{"formula": "ZrSnTe4", "sg": "P2/m", "xc": "rev-vdW-DF2", "remark": "without LO-TO splitting", "highest zone-center phonon [cm-1]": 189}